We ran r²SCAN on Se_{Pt}^× (site 3 of 4) in TiPt4Se8Te2 (space group P3m1) (45-atom cell, chemical potentials of the pure elements) (remark: doubtful: it includes the strain energy of another functional's geometry) and found that its formation energy E_f is 2.19 eV.
We ran r2SCAN+rVV10 on V_{Pt}^× (site 5 of 5) in NbMnPt14 (space group P4/mmm) (32-atom cell, chemical potentials of the pure elements) (remark: doubtful: it includes the strain energy of another functional's geometry) and found that its formation energy E_f is 1.64 eV.
When a neutral Pt vacancy (site 4 of 5) in Pt12AgZn3 (space group P4/mmm) (32-atom cell, from the pure elements) is calculated with PBEsol, the formation energy E_f is 1.12 eV.
We ran SOGGA on Ag_{Pt}^× (site 2 of 3) in Pt5AgZn4 (space group P4/mmm) (40-atom cell, chemical potentials of the pure elements) (remark: doubtful: it includes the strain energy of another functional's geometry) and found that its formation energy E_f is 0.68 eV.